Simulation summary

Within r²SCAN-D4//ωB97X-D3(BJ), gaseous CF3C≡CH (name: 3,3,3-trifluoropropyne) (remark: this method's mean absolute error is over its lab check's limit; the ion is at best metastable) is found to have an adiabatic electron affinity of 0.10 eV.